Computed values

- BaSrGa4 (space group Pmmm, No. 47): PBEsol (remark: doubtful: it includes the strain energy of another functional's geometry) ΔH_f -0.5 eV per atom
- V2MnCo3Ga2 (space group Pn-3m, No. 224): PBE ΔH_f -0.3 eV per atom
- Sn2SbVO6 (space group Pmm2, No. 25): PBE (remark: doubtful: it includes the strain energy of another functional's geometry) ΔH_f -1.4 eV per atom
- ThCr2Si2-type BaPd2As2: PET-OMat-S (machine-learned potential) ΔH_f -0.7 eV per atom
- PbZrO2Se (space group P4/mmm): LDA ΔH_f -2.0 eV per atom
- PbBi (space group P4/mmm, No. 123): WC (remark: doubtful: it includes the strain energy of another functional's geometry) ΔH_f 0.0 eV per atom
- MnFeNi6 (space group P4/mmm, No. 123): LDA ΔH_f 0.0 eV per atom
- Cd3Hg3Zn2Se8 (space group Cmm2, No. 35): PBE ΔH_f -0.5 eV per atom
- chalcopyrite copper aluminium diselenide (space group I-42d, No. 122): PBE ΔH_f -0.7 eV per atom
- RuNi3Si2 (space group P-3m1): PBEsol (remark: doubtful: it includes the strain energy of another functional's geometry) ΔH_f -0.5 eV per atom
- TaNbC2 (space group Pmm2, No. 25): PET-OMAD-S (machine-learned potential) ΔH_f -0.3 eV per atom
- LiAlHf2O6 (space group P4/mmm): SevenNet-0 (machine-learned potential) ΔH_f -2.4 eV per atom
- fluorite zirconium oxide: PBE ΔH_f -3.4 eV per atom [measured: ZrO2 (phase not stated): formation enthalpy -1101.3 kJ/mol, or -3.8047 eV/atom (298 K)]
- TiTaNbMo3 (space group Cmm2, No. 35): r2SCAN ΔH_f -0.1 eV per atom
- Mg2Ge3O8 (space group P6_3mc, No. 186): SevenNet-l3i5 (machine-learned potential) ΔH_f -2.0 eV per atom
- GaBP2 (space group R3m, No. 160): PBEsol ΔH_f -0.2 eV per atom
- Ba2LaNbO6 (space group C2/m): AM05 ΔH_f -3.1 eV per atom
- Cd4SSe3 (space group Pmmm): PET-OMAD-S (machine-learned potential) ΔH_f -0.5 eV per atom
- FeMnB (space group Ima2, No. 46): PBEsol ΔH_f -0.4 eV per atom
- PbZnSSe (space group Pmm2, No. 25): PBE ΔH_f -0.4 eV per atom
- BaMgS2 (space group R-3m, No. 166): MACE-MPA-0 (machine-learned potential) ΔH_f -1.6 eV per atom
- gamma-GeTe (space group Pnma): PET-OMat-S (machine-learned potential) (remark: doubtful: it includes the strain energy of another functional's geometry) ΔH_f -0.1 eV per atom [measured: GeTe (R3m): formation enthalpy -33.5 kJ/mol, or -0.174 eV/atom]
- NaGaTe2 (space group R3m, No. 160): rev-vdW-DF2 ΔH_f -0.3 eV per atom
- ZrNbSi2 (space group Immm, No. 71): r2SCAN ΔH_f -0.4 eV per atom